First-principles data

Calculations on Mg4 Se1 Te3 in Pm3̄m with r2SCAN-L (remark: doubtful: the cell and its end members may not have kept one structure) yield an enthalpy of mixing ΔH_mix from the Fm3̄m end members MgSe and MgTe of 39.62 meV atom⁻¹. With GGA-PBEsol, we obtain for MgRuCuSn in F-43m a cell volume per atom of 15.4 Å³/atom. With GGA-PBEsol, we obtain for Ir1 N2 Rh1 Sr2 in Pmmm (remark: without LO-TO splitting) a highest-frequency Γ mode without LO–TO splitting of 864 cm⁻¹. Calculations on As4 Si1 Sn1 Zn2 in I4̄2m (P = 1.5 GPa) with PBEsol+SOC yield a calculated VBM–CBM gap of 0.00 eV.